When a free-standing (100) slab of antipolar orthorhombic (Pbca) ZrO2 with 6 cation layers (each surface loses 1 O per 27 Å² cell and gains 2 F per O lost, hkl referred to a 10.1 × 5.3 × 5.1 Å cell) is calculated with r²SCAN+rVV10 (remark: not checked against measurements), the mean cation Bader charge Q_B in cation layer 1 from the surface, averaged over the upper and lower faces is 2.68 e, the mean cation Bader charge Q_B in cation layer 2 from the surface, averaged over the upper and lower faces is 2.67 e and the mean cation Bader charge Q_B in cation layer 3 from the surface, averaged over the upper and lower faces is 2.68 e.

We ran r²SCAN+rVV10 on a free-standing Hf0.5Zr0.5O2 slab (parent phase: polar orthorhombic Pca21, orientation: (001), cation layers: 6) (polar along c, alternating Hf/Zr cation planes, 26 Å² surface cell with 2 NH3 added per face, faces named after the polarization direction as cut) (remark: not checked against measurements; the film left that phase as it relaxed, and what it became depends on the search) and found that its mean cation Bader charge Q_B in cation layer 1 from the positively polarised surface is 2.60 e, its mean cation Bader charge Q_B in cation layer 2 from the positively polarised surface is 2.65 e, its mean cation Bader charge Q_B in cation layer 3 from the positively polarised surface is 2.66 e, its mean cation Bader charge Q_B in cation layer 4 from the positively polarised surface is 2.66 e, its mean cation Bader charge Q_B in cation layer 5 from the positively polarised surface is 2.66 e and its mean cation Bader charge Q_B in cation layer 6 from the positively polarised surface is 2.61 e.

When an M-phase (P21/c) HfO2 (-101) film with 5 layers of metal ions and vacuum on both sides (no adsorbates) is calculated with r²SCAN+rVV10 (remark: not checked against measurements), the mean cation Bader charge Q_B in cation layer 1 from the surface, averaged over the upper and lower faces is 2.59 e, the mean cation Bader charge Q_B in cation layer 2 from the surface, averaged over the upper and lower faces is 2.65 e and the mean cation Bader charge Q_B in cation layer 3 from the surface, averaged over the upper and lower faces is 2.65 e.